low-density a-InGaZnO₄ model with ρ = 4.75 g·cm⁻³, O atom (bonded to 2 Ga and 2 Zn; 3.62 Å from the defect) at interstitial H (charge +1; as a hydroxyl; nearest metals Ga at 2.4 Å, Ga at 2.6 Å, Zn at 2.7 Å, Zn at 2.9 Å and In at 3.2 Å) by LAK on r2SCAN geometries (remark: such values missed their lab check; a learned potential made the glass; the sign means little, as η is near 1) => nuclear quadrupole coupling constant C_Q of ¹⁷O -2.30 MHz